rev-vdW-DF2 predicts that neutral tungsten on the selenium site in WMoSe₂S₂ [P-6m2] (24-atom cell) has a M_tot per cell of 1.998 μB and a max. atomic spin moment ms of 1.119 μB. PBEsol+D3(BJ) predicts that the (001) surface of Cu2S [P43212] (5.2 Å film) has an E_vac − E_VBM of 4.67 eV.